First-principles data

compound	space group	method	result
BaAgP	P6_3/mmc	r2SCAN	calculated density 5.84 g/cm^3; energy above the convex hull of competing phases -64 meV atom⁻¹; cohesive energy Ec 3.65 eV/atom
AuGa2	Fm-3m	PBE	calculated density 9.33 g/cm^3; energy above the convex hull of competing phases -86 meV atom⁻¹; cohesive energy Ec 3.01 eV/atom; electronic density of states at the Fermi level N(EF) 0.33 per eV per atom
Li2Er8H8S9	R-3m	r2SCAN	calculated density 6.98 g/cm^3; energy above the convex hull of competing phases 11 meV atom⁻¹
Pd4Hg	I4/m	r2SCAN	calculated density 13.10 g/cm^3; energy above the convex hull of competing phases 1 meV atom⁻¹; cohesive energy Ec 3.51 eV/atom; electronic density of states at the Fermi level N(EF) 1.07 per eV per atom